Computed values

With r²SCAN+rVV10, we obtain for GaSiSe (space group R-3m, No. 166) a density of 4.22 g/cm³, an energy above competing phases of 4 meV/atom and a cohesive energy of 3.96 eV/atom. Calculations on Ni4CdBi (space group F-43m) with r2SCAN yield a density of 10.80 g/cm³, an energy above competing phases of 193 meV/atom, a cohesive energy of 3.47 eV/atom and a states at Fermi level of 0.84 per eV per atom. With r2SCAN, we obtain for VNaCs2O4 (space group P2_1/m, No. 11) a density of 4.33 g/cm³ and a cohesive energy of 4.69 eV/atom. Calculations on tetragonal BiCoO3 (space group P4mm) with r2SCAN yield a density of 8.00 g/cm³, an energy above competing phases of 45 meV/atom and a cohesive energy of 4.37 eV/atom. With r²SCAN+U, we obtain for ZrMnCl6 (space group R3, No. 146) a density of 2.70 g/cm³ and an energy above competing phases of -9 meV/atom. With r2SCAN, we obtain for Ti2Ta3Al2C3 (space group R-3m) a density of 8.96 g/cm³, a cohesive energy of 7.04 eV/atom and a states at Fermi level of 0.19 per eV per atom. Calculations on CuYTeSe (space group P3m1, No. 156) with r2SCAN yield a density of 5.77 g/cm³, an energy above competing phases of 44 meV/atom and a cohesive energy of 4.46 eV/atom. With PBE, we obtain for PN2H (space group P2_12_12_1, No. 19) a density of 2.48 g/cm³ and a cohesive energy of 4.42 eV/atom. Calculations on RbCsH2 (space group R-3m, No. 166) with r²SCAN+rVV10 yield a density of 3.20 g/cm³, an energy above competing phases of 7 meV/atom and a cohesive energy of 1.85 eV/atom. Calculations on NdRbS2 (space group R-3m, No. 166) with r²SCAN+rVV10 yield a density of 4.19 g/cm³ and an energy above competing phases of -160 meV/atom. With r2SCAN, we obtain for MgPr2Ge2 (space group P4/mbm, No. 127) a density of 6.00 g/cm³, an energy above competing phases of -37 meV/atom and a states at Fermi level of 0.34 per eV per atom. Calculations on SiAs2 (space group Pnnm, No. 58) with r²SCAN+rVV10 yield a density of 5.22 g/cm³, an energy above competing phases of 139 meV/atom, a cohesive energy of 3.61 eV/atom and a states at Fermi level of 0.17 per eV per atom. Measurements on SiAs2 (Pbam) find a density of 4.3 g/cm³.